First-principles data

[r2SCAN] ZrRuCoGa(110) surface [F-43m], 4.3 Å thick layer: mean distance to the nearest neighbour = 2.488 Å, distance between the film's outermost nuclei = 2.432 Å, shortest distance between two atoms = 2.451 Å
[r2SCAN] PdAu3Cu2In3(10-10) surface [P-62m], 13.2 Å thick layer: mean distance to the nearest neighbour = 2.704 Å, distance between the film's outermost nuclei = 11.31 Å, shortest distance between two atoms = 2.663 Å
[r2SCAN] TiPSe(001) surface [Immm], 12.0 Å thick layer: mean distance to the nearest neighbour = 2.522 Å, distance between the film's outermost nuclei = 11.23 Å, shortest distance between two atoms = 2.331 Å
[r2SCAN] Sc6Ir5Pt(010) surface [Cmmm], 6.6 Å thick layer: mean distance to the nearest neighbour = 2.747 Å, distance between the film's outermost nuclei = 4.689 Å, shortest distance between two atoms = 2.692 Å
[HSE06] BaIrPtO6 [P312], (11-20) surface, 7.9 Å film: mean distance to the nearest neighbour = 1.944 Å, distance between the film's outermost nuclei = 7.940 Å, shortest distance between two atoms = 1.711 Å
[r2SCAN] La3CoGa3Ge2 [P-62m], (10-10) surface, 6.2 Å film: mean distance to the nearest neighbour = 2.665 Å, distance between the film's outermost nuclei = 4.953 Å, shortest distance between two atoms = 2.516 Å
[PBEsol] ZrAuZn2, (110) slab, around 9 angstroms thick, outermost zinc swapped out for silver: mean distance to the nearest neighbour = 2.728 Å, height between the outermost atoms = 8.253 Å, distance from a replaced site to the nearest atom of the rest of the film = 2.895 Å
[PBEsol] SrAg2GaGe(100) surface [I4mm], 9.0 Å thick layer: mean distance to the nearest neighbour = 2.655 Å, distance between the film's outermost nuclei = 6.748 Å, shortest distance between two atoms = 2.448 Å
[PBEsol] LaPdSb2(100) surface [P4/nmm], 6.7 Å thick layer: mean distance to the nearest neighbour = 2.886 Å, distance between the film's outermost nuclei = 4.838 Å, shortest distance between two atoms = 2.607 Å
[r2SCAN] Sc4ZrN5(010) surface [Immm], 8.9 Å thick layer: mean distance to the nearest neighbour = 2.191 Å, distance between the film's outermost nuclei = 6.752 Å, shortest distance between two atoms = 2.107 Å
[HSE06] Ge5S2Se2Te(11-20) surface [R3m], 5.9 Å thick layer: mean distance to the nearest neighbour = 2.413 Å, distance between the film's outermost nuclei = 4.182 Å, shortest distance between two atoms = 2.179 Å
[r2SCAN] Y2InSn2(100) surface [P4/mbm], 3.9 Å thick layer: mean distance to the nearest neighbour = 3.077 Å, distance between the film's outermost nuclei = 2.923 Å, shortest distance between two atoms = 2.983 Å